crystal & space group & system & functional & remark & result \\
\hline
3C-SiC & F-43m & B on C's site next to B on C's site, 3C polytype, charge -1, spin 1/2, about C2v symmetry, nucleus: Si with 3 C at 1.89 to 1.91 Å and 1 B at 1.96 Å, 1.96 Å from the atom with the most spin, mean of 2 alike & PBEsol on HSE06 geometries & the isotropic part lacks core polarization & A_iso(²⁹Si) -51.9 MHz; A_dip(²⁹Si) (A∥ = A_iso + 2A_dip) -10.6 MHz \\
amorphous HfO₂ bearing F, in a rearranged configuration & - & recoil ejection of O from the surface, kick along the outward normal to the O atom, which has 2 O-Hf bonds to the surface and lies 2.49 Å below the highest atom, 1.19 nm² cell at 0 K, one trajectory after a recoil of 13.32 eV & r2SCAN molecular dynamics & a learned potential made the glass & sphere-integrated magnetic moment on the O after 45.45 fs 1.32 μ_B; sphere-integrated magnetic moment on the O after 56.44 fs 1.36 μ_B \\
non-crystalline In-Zn oxide of metal composition In:Zn = 5:1 & - & O atom (bonded to 3 In; to 4 In without the defect; 2.94 Å from the defect) at an O vacancy with one H 3.4 Å away (charge -1; as H on metal; the missing O was bonded to 3 In and 1 Zn; the metals nearest to the vacant site are In at 1.7 Å, In at 2.0 Å, In at 2.4 Å, In at 2.5 Å and Zn at 3.7 Å) & HSE06 on r2SCAN geometries & such values missed their lab check; a learned potential made the glass; the structure isn't a minimum in HSE06; it may ionize in a larger cell; metals trap two of the electrons, and in HSE06 such forms are almost never as stable as charge +1 & ¹⁷O quadrupole coupling constant (C_Q) 4.14 MHz \\
Pd₂Si & P-62m & Ge on the Pd site, the lowest of the inequivalent sites, rich limits set by the pure elements or spontaneous vacancies, ignoring other compounds & optB86b-vdW on r2SCAN geometries & not checked against measurements & heat of solution of bulk germanium at the Pd-rich limit 1.73 eV; heat of solution of bulk germanium at the Si-rich limit 0.72 eV \\
ZrHfO₄ & Pc & complex of Ga on the Hf site and Y on the Zr site, polar orthorhombic phase, Hf and Zr in alternate (001) planes, charge 0, atom: Y with 8 O at 2.17 to 3.00 Å, part of the defect & r2SCAN meta-GGA & - & ground-state q_Bader(Y) 2.26 e \\
2H-AlN & - & complex of Ca on the Al site and Ti on the Al site, charge 0 & r2SCAN meta-GGA & such values missed their lab check & N 1s initial-state CLS (binding-energy scale, perfect-crystal reference) of one atom at a distance of 1.3 Å from the defect centre 0.11 eV; N 1s initial-state CLS (binding-energy scale, perfect-crystal reference) of one atom at a distance of 2.0 Å from the defect centre 0.64 eV; N 1s initial-state CLS (binding-energy scale, perfect-crystal reference) of one atom at a distance of 2.7 Å from the defect centre -0.99 eV; N 1s initial-state CLS (binding-energy scale, perfect-crystal reference) of one atom at a distance of 2.8 Å from the defect centre -0.99 eV; initial-state chemical shift of the N 1s binding energy with respect to the defect-free host, averaged over 2 atoms located 3.0 Å from the center of the defect 0.51 eV; N 1s initial-state CLS (binding-energy scale, perfect-crystal reference) of one atom at a distance of 3.6 Å from the defect centre -0.78 eV \\
amorphous SiO₂ with a surface OH density of 4.1 nm⁻² & - & reaction O-H* + SiMe2Cl2 → O-SiMe2Cl* + HCl (first ligand exchange), 1.45 nm² cell & r2SCAN+rVV10 & one patch of a glass that a learned potential made; charges from the smooth valence density & net Bader charge of the reacting Si at the TS 2.78 e; net Bader charge of the reacting Cl at the TS -0.75 e \\
V_O–H complex near the o-Hf₀.₅Zr₀.₅O₂(100)/a-SiO₂ interface & - & 5.9 Å into the orthorhombic Hf0.5Zr0.5O2 from interface 1 & HSE06 hybrid DFT & one site in one model; not checked against measurements & binding energy (positive if bound) relative to interstitial H 6.2 Å into the orthorhombic Hf0.5Zr0.5O2 (Fermi level at mid-gap of orthorhombic Hf0.5Zr0.5O2) 0.55 eV; binding energy (positive if bound) relative to interstitial H 6.2 Å into the orthorhombic Hf0.5Zr0.5O2 (Fermi level at the CBM of orthorhombic Hf0.5Zr0.5O2) -0.18 eV \\
amorphous In-Ga-Zn-O (In:Ga:Zn = 3:2:1) & - & In atom (bonded to 5 O; 3.66 Å from the defect) at interstitial H (charge -1; as a hydroxyl; nearest metals Ga at 2.6 Å, In at 2.7 Å, In at 2.8 Å, In at 3.0 Å and In at 3.4 Å) & LAK on r2SCAN geometries & such values missed their lab check, which had only other elements; a learned potential made the glass; it may ionize in a larger cell; metals trap two of the electrons, and in HSE06 such forms are almost never as stable as charge +1 & indium-115 quadrupolar coupling C_Q -293 MHz \\
uncovered (0001) face of cobalt & - & C atom (bonded to 3 H and C; one of 2 alike) of intact adsorbed acetone, coverage 1.19 per nm² & r2SCAN ΔSCF on r2SCAN+rVV10 geometries & - & C 1s core-level binding energy (CLBE, Fermi-level reference, aligned to one measured peak) 284.48 eV \\
monoclinic HfO₂(010) sandwiched between Mo(110) electrodes with 5.6 additional O atoms/nm² & - & Hf atom (bonded to 5 O at 1.99 to 2.41 Å and 1 Mo at 3.44 Å; 2.0 Å from the defect's centre; 2.6 Å into the monoclinic HfO2(010) from the electrode's outer plane) at an O vacancy (1.7 Å into the monoclinic HfO2(010) from the electrode's outer plane) in a stack & LAK ΔSCF on r2SCAN geometries & atoms' shifts narrowly missed their lab check; one small model of the interface; a final state screened by an electron from the metal, up to 1 eV under the poorly screened one; the shift's zero is unsure by a few tenths of an eV; the frozen core made Hf's shifts 21% too large in test molecules & Hf 4f XPS chemical shift relative to the average binding energy 3–5.5 Å from the metal electrode in defect-free monoclinic HfO₂(010) -0.90 eV \\
non-crystalline Ga-Zn oxide of metal composition Ga:Zn = 2:1 & - & Ga atom (with a share of the trapped electrons; neighbours O at 1.85, 1.85 and 1.89 Å; nearest metal Ga at 2.38 Å; 4.75 Å from the defect) at interstitial H (charge -1; as a hydroxyl; nearest metals Ga at 2.4 Å, Zn at 2.5 Å, Ga at 2.7 Å, Zn at 2.8 Å and Ga at 2.9 Å) & LAK ΔSCF on r2SCAN geometries & not checked against measurements; a learned potential made the glass; metals trap two of the electrons; includes a lasting rearrangement of the glass; without the cell's charged background, about 0.2 eV higher per unit of positive charge & Ga 2p binding energy relative to the average for gallium in the defect-free film -0.55 eV \\
[La(HSO₄)(H₂O)₇]²⁺ dissolved in water & - & square antiprismatic, singlet, ligand bound by 1 sulfuryl O, protonated at sulfuryl O; ligand, in any protonation state: sulfate & B3LYP-D4/C-PCM with 12 explicit outer waters & - & mean La–O_sulfuryl distance 2.611 Å; d_avg(La–OH₂) 2.634 Å; number of solute–H···OH₂ hydrogen bonds to the outer waters 11; number of HOH···solute hydrogen bonds from the outer waters 4 \\
Al(C₂H₅)Cl* splitting into AlCl* and C₂H₅* on the (110) facet of D0₂₃-ZrAl₃, Al-terminated & - & - & harmonic transition-state theory on r2SCAN+rVV10//rev-vdW-DF2 & the same calculation in rev-vdW-DF2 missed its lab check on barriers & base-10 logarithm of the forward reaction rate constant in s⁻¹ at 200 °C 8.5; base-10 logarithm of the forward reaction rate constant in s⁻¹ at 300 °C 9.1; base-10 logarithm of the forward reaction rate constant in s⁻¹ at 400 °C 9.6; log10 of the reverse reaction rate per site in s⁻¹ at unit coverages and 300 °C 11.8 \\
EtSH adsorbed on bare tetragonal SrTiO3(001), SrO-ended & - & coverage 0.83 per nm², intact & r2SCAN+rVV10 & not checked against measurements; the real surface's reconstruction is left out; at best metastable, as a reacted form is lower in r2SCAN+rVV10 & energy of adsorption, negative when adsorption is favorable -0.67 eV \\
conversion of the ring species cyclo[CH(O)CH₂CH₂CHCHCH₂CH₂CH]* to cyclo[CCH(O)CH₂CH₂CHCHCH₂CH₂]* with release of H* onto Rh(100) & - & - & rev-vdW-DF2 & - & C-H bond length in the transition state (breaking bond) 1.48 Å; modulus of the imaginary harmonic frequency of the transition structure on a rigid slab 688 cm⁻¹; net atomic Bader charges summed over the adsorbate in the transition state -0.66 e; zero-point energy correction to the forward activation energy -0.09 eV \\
AlRh & Pm-3m & vacancy-assisted Sb migration, on Al's site, paired with a vacancy of Al, rich limits set by the pure elements or spontaneous vacancies, ignoring other compounds & RPBE on r2SCAN geometries & the same calculation in r2SCAN missed its lab check; an upper bound; diffusion in real samples may be far faster & Q with thermal equilibrium vacancies (Rh-rich limit) 1.42 eV; Q with thermal equilibrium vacancies (Al-rich limit) 3.00 eV \\
free-standing (01-11) La₂O₃ slab (hexagonal, P-3m1) comprising 6 cation layers & - & indexed on a 3.9 × 3.9 × 6.1 Å cell, 2×1 cell, with 3 HF taken up on each face per 55 Å² cell & r2SCAN+rVV10 & not checked against measurements & mean cation–OH bond distance for 2-fold coordinated OH at the surface 2.52 Å; average Bader charge of surface OH bonded to 2 cations -0.74 e; mean cation–H₂O bond distance for 2-fold coordinated H₂O at the surface 2.78 Å; average Bader charge of surface H₂O bonded to 2 cations -0.01 e \\
gaseous Mo(MeCp)(CO) & - & name: carbonyl(methylcyclopentadienyl)molybdenum & binary-encounter-Bethe (BEB) theory on G0W0 levels//ωB97X-D3(BJ) & not checked against measurements; a ground state's spin is unsure & electron collisional ionisation rate coefficient in a Maxwellian plasma with kT_e = 2 eV 2.6e-15 m³/s; electron collisional ionisation rate coefficient in a Maxwellian plasma with kT_e = 3 eV 1.2e-14 m³/s; electron collisional ionisation rate coefficient in a Maxwellian plasma with kT_e = 5 eV 5.4e-14 m³/s; electron collisional ionisation rate coefficient in a Maxwellian plasma with kT_e = 10 eV 2.2e-13 m³/s \\
Sc-doped wurtzite ZnO with Sc on 12.5% of cation sites and charge-compensating vacancies on 6.25% of cation sites & - & stress-free, one quasi-random Zn39Sc6O48 cell & DFT-LDA & not checked against measurements & electromechanical coupling coefficient k_t² 13.8 % \\
clean (100) facet of the cubic polymorph of TaN (distorted structure) & - & C atom (bonded to 3 H and C; one of 4 alike) of intact adsorbed Si(OEt)4, coverage 0.65 per nm² & RPBE ΔSCF on r2SCAN+rVV10 geometries & not checked against measurements; the thin slab distorts; the surface is metastable, as it has a lower form; the slab is probably too thin, so it may be 0.4 eV off; the hole is probably overscreened in this small cell & core-level C 1s binding-energy shift (relative to C bonded to 3 H and C in gaseous Si(OEt)4, after adding the adsorbate-free surface's work function) -1.26 eV \\
cubic Y2O3 & Ia-3 & N on O's site next to interstitial H, charge +1, spin 1/2, about C1 symmetry, nucleus: N with 1 H at 1.04 Å and 4 Y at 2.40 to 2.60 Å, part of the defect and with the most spin & DD-PBE0 on HSE06 geometries & this charge is never the stable one; the sign means little, as η is near 1 & ¹⁴N nuclear quadrupole coupling constant 4.99 MHz \\
a-Sc₂O₃ & - & one Ar atom & PBE0-D3(BJ) on r2SCAN+rVV10 geometries & not checked against measurements; a learned potential made the glass; in some cells a lower path may be missing, or what the saddle joins is unconfirmed, or the top is approximate, as no saddle converged, or the gas only turns or shifts at the saddle & 5-cell median of the bottleneck energy on the easiest permeation path through the glass, relative to the permeant in vacuum 4.85 eV; energy barrier for diffusion along the easiest path through the glass (highest point minus lowest-energy site, median of 5 supercells) 3.18 eV \\
4H-SiC(11-20)/SiO₂ interface structure & - & C atom (bonded to 1 H at 1.09 Å and 3 Si at 1.85 to 1.88 Å; bonded to the added H; 2.2 Å into the 4H-SiC from the interface) at a Si vacancy with added 2 H (charge -1; spin moment 1 μB; 2.1 Å into the 4H-SiC from the interface) in a stack & r2SCAN ΔSCF on HSE06 geometries & atoms' shifts narrowly missed their lab check; one small model of the interface; the mean of any spin-split line & C 1s core-level shift relative to the mean binding energy inside defect-free 4H-SiC -0.47 eV \\
reaction of TiI₄(g) with 4/3 NH₃(g) to give TiN(s), 1/6 N₂(g) and 4 HI(g) & - & - & r2SCAN+rVV10//rev-vdW-DF2 & this method missed its lab check, putting depositions too far uphill & electronic energy of reaction 2.03 eV; free energy of reaction, ΔG_r, at 200 °C and a partial pressure of 1 bar for each gas 0.51 eV; free energy of reaction, ΔG_r, at 300 °C and a partial pressure of 1 bar for each gas 0.30 eV; free energy of reaction, ΔG_r, at 400 °C and a partial pressure of 1 bar for each gas 0.09 eV \\
MoP & P-6m2 & vacancy-assisted Zn migration, on P's site, paired with a vacancy of P & RPBE on r2SCAN geometries & not checked against measurements; activation energies built on it missed their lab check & migration energy in the (001) plane 1.82 eV; upper limit on the migration energy for diffusion in all three dimensions 4.27 eV; highest saddle-point energy for solute jumps, relative to the most stable solute–vacancy pair 1.28 eV \\
rock salt AlN with Mg on 12.5% of the cation sites and Hf on 12.5% of the cation sites & - & stress-free, one quasi-random Al36Mg6Hf6N48 cell & DFT (PBEsol) & the same calculation in r2SCAN+rVV10 missed its lab check & energy above the wurtzite phase 135.7 meV per formula unit \\
tin in place of an ruthenium atom in amorphous Ru₇₂B₂₈ & - & mean over sites & RPBE on r2SCAN geometries & not checked against measurements; a learned potential made the glass & substitutional formation energy referenced to bulk Sn and bulk Ru 0.51 eV \\
the gas-phase dissociative ionization e⁻ + SbH2(OSiMe3) → SbH2 + OSiMe3⁺ (rearranged) + 2 e⁻ & - & - & CCSD(T)//ωB97X-D3(BJ) & not checked against measurements & 0 K thermochemical limit for the reaction 9.52 eV \\
amorphous MgAl2O4 & - & one Ne atom & PBE0-D3(BJ) on r2SCAN+rVV10 geometries & not checked against measurements; a learned potential made the glass & binding energy at the deepest site in the host (free gas as zero, negative if bound, median across 5 cells) 0.43 eV \\
O adsorbed on clean GaAs(110), coverage 17.7 nm⁻² & - & 1.35 nm² cell & r2SCAN+rVV10 & a rebuilt layer, which a real surface needn't reach; from a provisional projection & mean O-As ICOHP (added O bonded to 1 As and 1 Ga, with at least one of those over 0.6 Å above it) -8.00 eV; mean O-As bond order ICOBI (added O bonded to 1 As and 1 Ga, with at least one of those over 0.6 Å above it) 0.94; mean O-Ga ICOHP (added O bonded to 1 As and 1 Ga, with at least one of those over 0.6 Å above it) -6.33 eV; mean O-Ga bond order ICOBI (added O bonded to 1 As and 1 Ga, with at least one of those over 0.6 Å above it) 0.66 \\
B4 ZnO & - & complex of Ga on the Zn site and a Zn monovacancy, in its lowest form at each charge & DD-r2SCAN & not checked against measurements & lowest principal elastic dipole moment at charge +1 and E_F = E_v (positive sign: defect expands the lattice) 4.1 eV; second-largest principal value of the elastic dipole tensor P_ij at q = +1 with the Fermi level at the valence band edge (positive sign for expansion) 5.0 eV; maximum principal elastic dipole, charge +1, E_F − E_VBM = 0 (positive for expansion) 5.2 eV \\